DFT results

| Formula | Symmetry | Method | Remark | CeO2–ZrO2 mixing energy (Fm-3m endmembers as reference) [meV per atom] |
|---|---|---|---|---|
| ZrCe3O8 | Pm-3m | MACE-MPA-0 (machine-learned potential) | doubtful: the cell and its end members may not have kept one structure | 18.02 |